Computed values

orthorhombic AsB5N4 in Imm2, No. 44 was studied in DFT-r2SCAN, where its D(E) averaged from about 0.4 eV below to about 0.4 eV above E_F equals 0.016 states/eV per atom.